Calculated properties

When a Si atom (bonded to 4 Si at 2.34 to 2.56 Å; 2.1 Å from the defect's centre; 6.3 Å into the Si from the interface) at a Si vacancy (charge -2; 7.7 Å into the Si from the interface) in a stack of SiO2 on Si(001) under 1.5% biaxial compression is calculated with r2SCAN ΔSCF on HSE06 geometries (remark: atoms' shifts narrowly missed their lab check; one small model of the interface; the frozen core made Si's shifts 12% too large in test molecules), the Si 2p binding energy shift with respect to the average in the interior of defect-free silicon is -0.95 eV. We ran HSE06 on the complex formed by Mn at an interstitial site and Au on a lattice site in diamond cubic Si (charge 0, spin 2, about Cs symmetry, nucleus: Si with 3 Si at 2.33 to 2.38 Å, 1 Au at 2.44 Å and 1 Mn at 2.77 Å, 2.77 Å from the atom with the most spin) (remark: sensitive to the k-mesh; the isotropic part lacks core polarization) and found that its A_iso(²⁹Si) is -11.3 MHz and its ²⁹Si anisotropic HFCC A_aniso (A∥ = A_iso + 2A_aniso) is -1.82 MHz. When the reaction SiCl4* → SiCl3* + Cl* on Co/Si-terminated CoSi(100) precovered with 3.4 CH2CHCH2 per nm² (1.17 nm² cell) is calculated with rev-vdW-DF2 (remark: this method missed its lab check on clean surfaces' barriers; the layer rearranges into a higher form than its reference, and a lower one may exist), the activation energy (Ea) relative to the adsorbed reactant state is 0.94 eV and the apparent activation energy relative to the gas-phase reactant is 0.57 eV. We ran LAK on r2SCAN geometries on bulk AlAs (F-43m) in which 1.56% of the arsenic sites are occupied by selenium (impurity density 3.4×10²⁰ cm⁻³) (periodically repeated neutral dopants, lattice constants fixed at the undoped r2SCAN values, no SOC) (remark: not checked against measurements) and found that its doping-induced valence band edge shift (aligned at the host cores) is -0.024 eV, its Bloch spectral weight of the VB edge is 98 %, its Se contribution to the valence band maximum is 0.4 %, its shift of the conduction band minimum on doping, referenced to the host atomic cores is -0.027 eV, its unfolded weight at the conduction band edge Ec is 98 % and its fraction of the conduction band edge state on selenium is 1.8 %. When the complex formed by a N vacancy and a Li substitutional on Al in wurtzite AlN (charge 0, spin 1/2, about Cs symmetry, nucleus: Al with 4 N at 1.86 to 1.91 Å, 3.0 Å from the atom with the most spin, mean of 2 alike) is calculated with HSE06 (remark: rough, as it's sensitive to the k-mesh; the isotropic part lacks core polarization), the smallest-magnitude principal component of A(²⁷Al) is 9.92 MHz, the aluminum-27 A-tensor principal value ranked second by magnitude is 10.0 MHz and the largest-magnitude principal value of the ²⁷Al hyperfine tensor is 12.4 MHz. When La on W's site in amorphous WSi2 (mean over sites) is calculated with PBEsol on r2SCAN geometries (remark: not checked against measurements; a learned potential made the glass; some hops differ from the host atom's; only 1 site gave a value; sites were chosen for an easy hop of the host's atom), the ΔQ relative to W self-diffusion (ΔEm − Eb, vacancy mechanism, Eb > 0 for attraction) is -2.74 eV. We ran HSE06 on Ca on Hf's site next to N on O's site in monoclinic HfO2 [P21/c] (charge 0, spin 1/2, on the O site with 3 Hf at a mean 2.08 Å, about C1 symmetry, nucleus: N with 1 O at 1.37 Å, 2 Hf at 2.28 to 2.40 Å and 1 Ca at 2.43 Å, part of the defect and with the most spin) and found that its smallest-magnitude principal value of the ¹⁴N hyperfine tensor is -7.67 MHz, its principal component of A(¹⁴N) with the second-largest magnitude is -11.0 MHz, its largest-magnitude principal value of the ¹⁴N hyperfine tensor is 101 MHz and its core-polarization contribution to the ¹⁴N isotropic hyperfine coupling constant is -36.8 MHz. When Zn-Ti co-doped wurtzite AlN with 16.7% Zn and 16.7% Ti on the cation sites ((0001) thin film, -3% epitaxial strain, one Al₃₂Zn₈Ti₈N₄₈ SQS supercell, lowest unconstrained path found for ferroelectric switching of 48 f.u.) is calculated with HSE06 on r2SCAN+rVV10 geometries (remark: not checked against measurements), the ΔEsw (switching barrier) is 84.1 meV per formula unit. When a Ga atom (with a share of the trapped electrons; neighbours O at 1.88, 1.88 and 1.89 Å; nearest metal Ga at 2.39 Å; 1.35 Å from the defect) at an O vacancy (charge 0; the missing O was bonded to 3 Ga; nearest metals Ga at 1.4 Å, Ga at 1.9 Å, Ga at 2.7 Å, Zn at 3.2 Å and Ga at 3.5 Å) in gallium zinc oxide (amorphous, 2 Ga per 1 Zn) is calculated with LAK on r2SCAN geometries (remark: such values missed their lab check; a learned potential made the glass), the C_Q(⁷¹Ga) is -20.5 MHz and the EFG asymmetry parameter η is 0.40. We ran ωB97M-V//r2SCAN+rVV10 on the reaction Pb* + CO(g) → Pb(CO)* at a top Pb atom (originally bonded to 7 F) on β-PbF₂(111) surface (A = 1.35 nm² per surface cell) (remark: not checked against measurements; a state may be metastable) and found that its ΔE_uptake of the ligand is 1.23 eV. When the reaction OH(surface) + HCl(g) → Cl(surface) + H2O(g) on GaN(101̄0) with 1.0 × 10¹⁴ OH cm⁻² replaced by Cl, starting from one OH per top Ga and one H per top N (A = 0.99 nm² per surface cell) is calculated with RPBE//r2SCAN+rVV10 (remark: not checked against measurements), the mean energy of reaction for building up this coverage from zero is -0.45 eV. When an O atom (neighbours In at 2.08 Å (which has 5 O), In at 2.18 Å (6 O), In at 2.18 Å (6 O), In at 2.25 Å (6 O)) in amorphous In-Ga oxide (In:Ga = 2:1) (defect-free, quenched sample 4) is calculated with LAK ΔSCF on r2SCAN geometries (remark: not checked against measurements; a learned potential made the glass), the XPS chemical shift ΔEb of the O 1s level relative to its mean in the defect-free film is 0.45 eV.